DFT results

Sr2Ag (Pnnm) | DFT-LDA | volume per atom: 39.5 Å^3/atom
LiInSeTe (R3m) | DFT (PBEsol) | volume per atom: 28.8 Å^3/atom